a slab model of the tetragonal ZrO$_{2}$ (112) surface (P42/nmc, free-standing, 8 cation layers) (each surface loses 2 O per 37 Å² cell and gains 2 F per O lost, hkl referred to a 3.6 × 3.6 × 5.2 Å cell) was studied in r2SCAN on r2SCAN+rVV10 geometries (remark: not checked against measurements; the bare film is only metastable; it may have no barrier to the lower form; only metastable), where its ΔE$_{rxn}$ per O exchanged for 2 F (clean-slab reference, HF consumed, H$_{2}$O formed, negative if favored) equals -2.669 eV.
Within r2SCAN+rVV10, a free-standing (011) slab of polar orthorhombic (Pca21) Hf$_{0.5}$Zr$_{0.5}$O$_{2}$ with 8 cation layers (polar c axis, layer-by-layer Hf/Zr ordering, 5 adsorbed H$_{2}$O per face per 37 Å² surface unit cell) (remark: this method missed its lab check; includes the effect of the field from its faces' net charge; the bare film is only metastable) is found to have a binding energy per adsorbed H$_{2}$O relative to the pristine film (negative for favorable binding) of -1.248 eV.
Within r2SCAN+rVV10, a free-standing (101) slab of polar orthorhombic (Pca21) HfO$_{2}$ with 8 cation layers (bulk P along [001], HCl surface density of 1 per 36 Å² on each of the two faces) (remark: not checked against measurements; includes the effect of the field from its faces' net charge; the bare film is only metastable; it may have no barrier to the lower form; only metastable) is found to have a binding energy per adsorbed HCl relative to the pristine film (negative for favorable binding) of -2.942 eV.